Computed values

formula, space group, experiment, theory, result
La3Ge4Si2N11, "P4bm, No. 100", -, r²SCAN, D_calc 5.59 g/cm^3; signed distance to the hull of all other phases (positive above) -12 meV/atom; cohesive energy of the solid 5.46 eV atom⁻¹
Al2SbTe, P4/mmm, -, r²SCAN, G 42 GPa; elastic modulus 103 GPa
K2TlBi, Fm-3m, -, r2SCAN+rVV10, bulk modulus 19 GPa
Cd2PI, "I-42d, No. 122", -, r2SCAN+rVV10, orientation-averaged dn/dp 8.72 10⁻³ per GPa; largest stress-optical coefficient 72.1 per TPa; highest AO figure of merit for longitudinal acoustic waves 14.62 10⁻¹⁵ s³/kg; highest value of the Brillouin figure n⁷p²/(ρv) 325.4 10⁻⁹ m² s/kg
YSc6Se8, "Fm-3m, No. 225", -, r²SCAN, G 50 GPa; elastic modulus 122 GPa
TaNbC, "P3m1, No. 156", -, r²SCAN, bulk modulus 252 GPa
beta-B2O3(100) slab, -, B2O3 (phase not stated): mean surface energy 0.096 J/m² (solid), r²SCAN, surface energy σ 0.81 J/m2
Cs4SnO4, "Fddd, No. 70", -, r²SCAN, computed energy band gap 2.97 eV